| formula | case | theory | remark | E − EV of amorphous In3GaZn2O8 for the vertical +1 → +2 transition [eV] | energy gained by relaxing the defect in charge state +2 from the geometry of charge state +1 [eV] | total mass-weighted displacement, +2/+1 [amu^½ Å] |
|---|---|---|---|---|---|---|
| N on O's site near the interface of amorphous HfO2 on amorphous In3GaZn2O8 | 2.6 Å into the amorphous In3GaZn2O8 from interface 1, at a site bonded to 3 In + 1 Zn | HSE06 | one site in one model; a metastable level; the glass itself may hold the carrier; includes a wider rearrangement of the stack; this method missed its lab check; includes rebonding | -0.02 | 1.56 | 13.3 |